VSnPt2S8 in P3m1 by PBEsol+DMFT → highest long-lived on-site d-electron moment in the paramagnetic (PM) phase 1.087 μB, largest equal-time local magnetic moment of any d shell 1.979 μB, QP mass enhancement 1.877
AsNiO$_3$ in Pnma by PBEsol+DMFT (remark: not the ground state) → highest long-lived on-site d-electron moment in the paramagnetic (PM) phase 1.807 μB, largest equal-time local magnetic moment of any d shell 1.868 μB
CrB (chromium boride) in Cmcm by PBEsol+DMFT → highest long-lived on-site d-electron moment in the paramagnetic (PM) phase 0.203 μB, largest equal-time local magnetic moment of any d shell 1.870 μB, QP mass enhancement 1.252
Ruddlesden-Popper Sr$_2$MoO$_4$, uniaxial strain ε = +2% along [001] by PBEsol+DMFT → highest long-lived on-site d-electron moment in the paramagnetic (PM) phase 0.766 μB, largest equal-time local magnetic moment of any d shell 1.825 μB, QP mass enhancement 1.897